A C atom (bonded to N and 3 C; one of 2 alike) of intact adsorbed W(NtBu)2(NMe2)2 on bare Ir(111) (coverage 0.63 per nm²) was studied in r2SCAN ΔSCF on r2SCAN+rVV10 geometries (remark: not checked against measurements), where its initial-state part of the C 1s shift (relative to C bonded to N and 3 C in gaseous W(NtBu)2(NMe2)2, after adding the adsorbate-free surface's work function) equals 1.99 eV. Within r2SCAN ΔSCF on r2SCAN+rVV10 geometries, a C atom (in C2H6OSSb; bonded to 3 H and C) of the adsorbed product of the step O-Sb(OEt)2* + H2S → O-Sb(OEt)(SH)* + EtOH (earlier: Sb(OEt)3 binds at O-H and loses OEt as EtOH) on hydroxylated α-cristobalite SiO2(101) (single silanols, 4.9 OH/nm²) (0.61 nm⁻² coverage) (remark: not checked against measurements; the product may have lower forms) is found to have an initial-state part of the C 1s shift (relative to C bonded to 3 H and C in gaseous Sb(OEt)3) of 0.51 eV. Within r2SCAN ΔSCF on r2SCAN+rVV10 geometries, a C atom (in C12H10Co2O6; bonded to 2 C and 2 Co) of reacted dicobalt hexacarbonyl tert-butylacetylene (rearranged) on bare Al(111) (coverage 0.91 per nm²) (remark: not checked against measurements; other products may be lower) is found to have an initial-state part of the C 1s shift (relative to C bonded to 2 C and 2 Co in gaseous CCTBA, after adding the adsorbate-free surface's work function) of -0.27 eV. Within r2SCAN ΔSCF on r2SCAN+rVV10 geometries, a C atom (in C12H30N4W; bonded to N and 3 C; one of 2 alike) of reacted W(NtBu)2(NMe2)2 (split into C10H24N3W (on N and Ta) and C2H6N (on Ta)) on adsorbate-free cubic-phase TaN(100) with structural distortion (0.65 nm⁻² coverage) (remark: not checked against measurements; the thin slab distorts; the surface is metastable, as it has a lower form; the slab is probably too thin, so it may be 0.4 eV off; other products may be lower) is found to have an initial-state part of the C 1s shift (relative to C bonded to N and 3 C in gaseous W(NtBu)2(NMe2)2, after adding the adsorbate-free surface's work function) of 0.67 eV. A C atom (in C7H13N2Ti; bonded to 3 H and N; one of 2 alike) of the adsorbed product of the step N-Ti(C5H5)(NMe2)2* + NH3 → N-Ti(C5H5)(NH2)(NMe2)* + HNMe2 (earlier: TiCp(NMe2)3 binds at N-H and loses NMe2 as HNMe2) on TiN(111), with a full layer of NH in the places of the next N (coverage 1.08 per nm²) was studied in r2SCAN ΔSCF on r2SCAN+rVV10 geometries (remark: not checked against measurements; an idealized termination; the product may have lower forms), where its initial-state part of the C 1s shift (relative to C bonded to 3 H and N in gaseous TiCp(NMe2)3, after adding the adsorbate-free surface's work function) equals -0.35 eV. Within r2SCAN ΔSCF on r2SCAN+rVV10 geometries, a C atom (in C5HF6O2; bonded to O and 2 C; one of 2 alike) of reacted hexafluoroacetylacetone (enol) (split into C5HF6O2 (on Hf) and H (on O)) on hydroxylated monoclinic HfO2 (-111) facet with 2.3 terminal OH and 2.3 μ-OH groups per nm² (0.76 nm⁻² coverage) (remark: not checked against measurements; other products may be lower) is found to have an initial-state part of the C 1s shift (relative to C bonded to O and 2 C in gaseous Hhfac, a mean over 2 such atoms) of -0.15 eV. A C atom (bonded to H, O and C) of intact adsorbed MeCHO on hydroxylated anatase TiO2(001), with 4.7 terminal OH per nm² (coverage 0.78 per nm²) was studied in r2SCAN ΔSCF on r2SCAN+rVV10 geometries (remark: not checked against measurements; the real surface's full reconstruction is left out; at best metastable, as a reacted form is lower), where its initial-state part of the C 1s shift (relative to C bonded to H, O and C in gaseous MeCHO) equals 1.39 eV. A C atom (in C5H7O2; bonded to O and 2 C; one of 2 alike) of reacted acetylacetone (enol) (split into C5H7O2 (on Y) and H (on O)) on clean bixbyite Y2O3(111) surface (0.52 nm⁻² coverage) was studied in r2SCAN ΔSCF on r2SCAN+rVV10 geometries (remark: not checked against measurements; other products may be lower), where its initial-state part of the C 1s shift (relative to C bonded to O and 2 C in gaseous Hacac, C-O 1.25 Å, C-C 1.43 to 1.50 Å) equals 0.55 eV.